Calculated properties

1. CuCl(110) surface, ligand transfer Cl* + Zn(C2H5)2 → C2H5* + ZnCl(C2H5), which hands C2H5 to a top Cu atom (originally bonded to 3 Cl), periodic surface cell, 1.60 nm² in area: r²SCAN+rVV10 (remark: the saddle may be that of another motion; the whole slab distorted, so it may not be the real surface) r(C-Cu) at the TS, bond formed 1.92 Å, r(Zn-Cl) at the TS, bond formed 2.28 Å, interatomic Zn-C distance in the activated complex (bond cleaved by the reaction) 3.30 Å, interatomic Cl-Cu distance in the activated complex (bond cleaved by the reaction) 3.08 Å, lower bound on the imaginary frequency of the first-order saddle point 49 cm-1